{"compound": "amorphous SiO2 with 4.1 OH per nm²", "system": "bis(ethylcyclopentadienyl)ruthenium adsorbed on a full inhibitor layer of benzotriazole (bound by benzotriazole + OH* → C6H4N3* + H2O; 2.1 per nm²), less one molecule per cell,, 1.45 nm² cell, gas at 10 Pa", "method": "transition-state theory on ωB97M-V//r²SCAN+rVV10", "remark": "not checked against measurements; a better pose may have been missed; one patch of a glass that a learned potential made; the reference layer relaxed to a lower form; the slab has a lower form; with estimated vibrations", "lg θeq for molecular adsorption at 250 °C, with no reactions considered": -5.5}